DFT results

According to DFT-PBEsol, PtGe [R3̄m] has an average DOS within approximately ±0.2 eV of the Fermi level of 0.345 states/eV per atom, an average v_F of 10.12 10⁵ m/s, an orientationally averaged unscreened plasma frequency of 7.653 eV, a Drude ħω_p (ab-plane component) of 7.914 eV, a free-carrier plasma energy in the c direction of 7.104 eV and a mean ρ_0 × λ over crystal directions of 9.188 10⁻¹⁶ Ω m².
According to DFT-PBEsol, TiFeNiAl [F-43m] (+4.5% biaxial strain in the (001) plane, other dimensions held) has an average DOS within approximately ±0.2 eV of the Fermi level of 0.704 states/eV per atom, an average v_F of 2.567 10⁵ m/s, a spin polarization near the Fermi level of 18.44 %, a maximum local spin moment of 0.682 μ_B, a strain energy of 54.95 meV/atom and an average of the two in-plane principal stresses (tension taken as positive) of 14.68 GPa.
At the DFT-r2SCAN level, ZrMo [P4/nmm] shows an average DOS within approximately ±0.2 eV of the Fermi level of 0.962 states/eV per atom, an orientationally averaged unscreened plasma frequency of 5.192 eV, a Drude ħω_p (ab-plane component) of 5.564 eV, a free-carrier plasma energy in the c direction of 4.352 eV, a mean ρ_0 × λ over crystal directions of 9.200 10⁻¹⁶ Ω m² and a ρλ figure of merit for basal-plane transport of 7.917 10⁻¹⁶ Ω m².
According to DFT-r2SCAN, CaScZn₄ [Pmmm] (biaxial ε_∥ = +1%, (001) plane) has an average DOS within approximately ±0.2 eV of the Fermi level of 0.524 states/eV per atom, a strain energy of 1.549 meV/atom and an average of the two in-plane principal stresses (tension taken as positive) of 1.278 GPa.
At the revTPSS level, LaRhSn₃ [I4mm] shows an average DOS within approximately ±0.2 eV of the Fermi level of 0.364 states/eV per atom.
At the DFT-r2SCAN level, Ba₃MgO [Pm3̄m] shows an average DOS within approximately ±0.2 eV of the Fermi level of 0.899 states/eV per atom.
According to r²SCAN+SOC, LuAl₂Si₂ [P3̄m1] has an average DOS within approximately ±0.2 eV of the Fermi level of 0.282 states/eV per atom.
At the DFT-PBEsol level, ordered W₀.₂Mo₀.₈ [C2/m] shows an average DOS within approximately ±0.2 eV of the Fermi level of 0.607 states/eV per atom.
According to HSEsol, Nb₂FeMn [Fm3̄m] has an average DOS within approximately ±0.2 eV of the Fermi level of 0.644 states/eV per atom, a spin polarization near the Fermi level of -5.58 % and a maximum local spin moment of 3.480 μ_B.
At the optB86b-vdW level, Ti₃Nb₃Si₄ [Amm2] shows an average DOS within approximately ±0.2 eV of the Fermi level of 0.400 states/eV per atom.
According to DFT-r2SCAN, ScZr2Al [P4/mmm] has an average DOS within approximately ±0.2 eV of the Fermi level of 0.984 states/eV per atom, an orientationally averaged unscreened plasma frequency of 3.396 eV, a Drude ħω_p (ab-plane component) of 3.308 eV, a free-carrier plasma energy in the c direction of 3.566 eV, a mean ρ_0 × λ over crystal directions of 14.62 10⁻¹⁶ Ω m² and a ρλ figure of merit for basal-plane transport of 14.79 10⁻¹⁶ Ω m².
According to DFT-PBEsol, PdFeOTe [P4/nmm] (uniaxial strain ∥ [110]: -0.5%) has an average DOS within approximately ±0.2 eV of the Fermi level of 0.796 states/eV per atom, a spin polarization near the Fermi level of -38.09 %, a maximum local spin moment of 2.714 μ_B, a strain energy of 0.244 meV/atom and an applied uniaxial stress (σ > 0 for tension) of -1.127 GPa.
At the MS-B86bl level, NiLi7 [Fm-3m] shows an average DOS within approximately ±0.2 eV of the Fermi level of 0.443 states/eV per atom.
At the DFT-r2SCAN level, Zr₃ZnN [Pm3̄m] shows an average DOS within approximately ±0.2 eV of the Fermi level of 0.468 states/eV per atom, an orientationally averaged unscreened plasma frequency of 3.564 eV and a mean ρ_0 × λ over crystal directions of 17.34 10⁻¹⁶ Ω m².
According to DFT (LDA), PrFe2 [Fd-3m] (remark: doubtful) has an average DOS within approximately ±0.2 eV of the Fermi level of 2.602 states/eV per atom, a spin polarization near the Fermi level of -69.79 % and a maximum local spin moment of 1.839 μ_B.
At the DFT-PBEsol level, ordered Hf₀.₇₅Zr₀.₂₅ [Pmm2] shows an average DOS within approximately ±0.2 eV of the Fermi level of 0.877 states/eV per atom, an average v_F of 3.185 10⁵ m/s, a Voigt–Reuss–Hill shear modulus of 51.39 GPa, an aggregate Young's modulus Y (VRH) of 133.4 GPa, an orientationally averaged unscreened plasma frequency of 3.986 eV and a mean ρ_0 × λ over crystal directions of 14.66 10⁻¹⁶ Ω m².